DFT results

DSH gives CsLiMgS2 in I-4m2 a calculated largest energy gap near the Fermi level of 5.484 eV and a calculated HOMO-LUMO gap of 5.484 eV.

PBEsol+DMFT gives a Mg_Ni center in ilmenite-type NiTiO3 (1 out of 8) (remark: not the ground state) a largest long-lived d-shell local moment in the paramagnetic state of 1.846 μB and a highest instantaneous on-site magnetic moment of the d electrons of 1.893 μB.

HSE predicts that the HfCuGe2 (100) surface in No. 129 (film 3.8 angstroms in thickness) has a work function of 4.48 eV.

r²SCAN predicts that an As_P center in LaPd5P in No. 123 (1 out of 4) has a ΔE_sub of 0.30 eV.